Computed values

| crystal | case | functional | remark | result |
|---|---|---|---|---|
| wurtzite-type CoO(0001) surface with a bridging OH coverage of 5.7 nm⁻² (model of the native oxide of Co) | reaction Ru(cymene)(chd) → Ru(cymene)* + chd (Ru(cymene)(chd) = (1,3-cyclohexadiene)(p-cymene)ruthenium), 1.40 nm² periodic slab, gas held at 10 Pa | transition-state theory on HSE06-D3(BJ)//r2SCAN+rVV10 | r2SCAN+rVV10 missed its lab check on sticking probabilities; a higher saddle may lie on the way; a lower path may exist; the saddle covers only part of the step; with estimated vibrations | log10 of the net rate per site in s⁻¹ at 150 °C, ignoring competing reactions -13.6; log10 of the net rate per site in s⁻¹ at 250 °C, ignoring competing reactions -11.2; log10 of the net rate per site in s⁻¹ at 350 °C, ignoring competing reactions -9.5; log10 of the net rate per site in s⁻¹ at 450 °C, ignoring competing reactions -8.3 |
| amorphous HfO2 with 6.7 × 10¹⁴ F atoms/cm² | tetrakis(dimethylamido)hafnium adsorbed, A = 1.19 nm² per cell | HSE06-D3(BJ)//r2SCAN+rVV10 | not checked against measurements; one patch of a glass that a learned potential made; the slab has a lower form | non-dissociative adsorption energy (negative if bound) -2.93 eV |
| pristine TiN(100) | reaction C12H28NSi* + H2 → SiMe2(nOct)(NMe2) + H* at a full inhibitor layer of (dimethylamino)dimethyl(octyl)silane (bound by SiMe2(nOct)(NMe2) → SiC12H28N* + ½ H2; 1.1 per nm²), 1.78 nm² periodic slab, gas held at 10 Pa | transition-state theory on r2SCAN+rVV10 | this method missed its lab check on layers' densities and losses; the reference surface relaxed to a lower form | Arrhenius activation energy for desorption of the gaseous product at 250 °C 2.13 eV; log10(A_des / s⁻¹) for the gaseous product at 250 °C 20.8; log10 k in s⁻¹ for the product desorption step at 250 °C 0.2 |
| bare amorphous Al2O3 surface | reaction Ru(tmm)(CO)3 → RuC7H6O3* (in which its C bonds to the surface's O; Ru(tmm)(CO)3 = tricarbonyl(trimethylenemethane)ruthenium), A = 1.11 nm² per cell | r2SCAN+rVV10 | one patch of a glass that a learned potential made | QTAIM charge of the reacting Ru atom at the transition state 0.86 e |
| Ru(0001) (clean surface) | reaction Ru(tmm)(CO)3 → C7H5O3Ru* + H* (by C-H scission; Ru(tmm)(CO)3 = tricarbonyl(trimethylenemethane)ruthenium) at a full inhibitor layer of 1,3-diisopropylimidazol-2-ylidene (bound by IiPr → C9H15N2* + ½ H2; 1.9 per nm²), less one molecule per cell,, A = 1.57 nm² per cell | rev-vdW-DF2//r2SCAN+rVV10 | not checked against measurements; other bonds change too | saddle-point energy relative to the isolated reactants -3.22 eV; activation barrier relative to the adsorbed state 0.13 eV; shift of the transition-state energy by the inhibitor, inhibited less uninhibited surface, each at its best site -0.18 eV; reaction energy before product desorption, relative to the separated reactants -3.95 eV |
| Mo(110) (clean surface) | Mo(CO)6 adsorbed on a full inhibitor layer of diethyl sulfide (bound by Et2S → C2H5S* + C2H5*; 2.6 per nm²), 1.54 nm² periodic slab, gas held at 10 Pa | transition-state theory on optB88-vdW//r2SCAN+rVV10 | not checked against measurements; with estimated vibrations | log10 of the equilibrium fractional coverage by the intact molecule at 250 °C, ignoring reactions -7.0 |
| bare Cu(111) | dicarbonyl(cyclopentadienyl)cobalt adsorbed on a full inhibitor layer of aniline (bound by aniline → C6H6N* + ½ H2; 5.4 per nm²), less one molecule per cell,, 1.48 nm² cell | r2SCAN+rVV10 | - | nearest-neighbour distance from the molecule's H to inhibitor C 2.67 Å; height of the precursor's Co relative to the undisturbed layer's topmost non-H atom 3.1 Å; net Bader charge on the adsorbed molecule -0.01 e |
| bare Co(0001) | reaction [C4H9S]* + CoCp2 → C5H5* + [C4H9S]Co(C5H5) (CoCp2 = bis(cyclopentadienyl)cobalt) at a full inhibitor layer of butanethiol (bound by BuSH → C4H9S* + ½ H2; 6.1 per nm²), 1.47 nm² cell, gas at 10 Pa | transition-state theory on rev-vdW-DF2//r2SCAN+rVV10 | not checked against measurements; a structure isn't fully relaxed; an inhibitor lifts off the surface, over an unknown barrier; from a constrained structure, not a true saddle; its electronic state is in doubt; the final products' energy is unknown; with estimated vibrations | log10 of the net rate per site in s⁻¹ at 150 °C, ignoring competing reactions -54.4; log10 of the net rate per site in s⁻¹ at 250 °C, ignoring competing reactions -44.2; log10 of the net rate per site in s⁻¹ at 350 °C, ignoring competing reactions -37.3 |